DFT results

CaZnP(110) slab [C2/m], film thickness 11.2 Å / BEEF-vdW / work function φ: 4.0 eV
W₂Al₅(100) slab [P4/mbm], film thickness 13.7 Å / vdW-DF-cx / work function φ: 4.3 eV
CaRu₂C₂(100) slab [I4/mmm], film thickness 7.5 Å / DFT-HSE06 / work function φ: 4.4 eV
Ta₅S₈ [C2/m], 2D sheet, thickness of 2 layers / r2SCAN-L / work function φ: 5.8 eV
Mn₆Co₅Ni(001) slab [Immm], film thickness 6.0 Å / BEEF-vdW / work function φ: 4.8 eV
Mg4AgGa5 [P4/mmm], (110) surface, 8.4 Å film / DFT-PBEsol / work function φ: 4.0 eV
ordered PtS₁.₅Se₀.₅, Bi_Pt (site 3 of 3) in a sheet, 1 of 12 replaced / DFT-HSE06 / work function φ: 5.4 eV
HfTi₂Si₂(100) slab [P4/mbm], film thickness 3.4 Å / DFT-PBEsol / work function φ: 4.1 eV
ScCo₂BSi(100) slab [I4mm], film thickness 7.2 Å / rev-vdW-DF2 / work function φ: 4.5 eV
Pt₅Al(100) slab [C2/m], film thickness 11.5 Å / DFT-PBEsol / work function φ: 5.4 eV
YCo₂P₂(100) slab [P4/nmm], film thickness 3.9 Å / PBEsol+SOC / work function φ: 3.9 eV
TiTa₆Nb₂(112̄0) slab [P3̄m1], film thickness 6.9 Å / DFT-r2SCAN / work function φ: 4.8 eV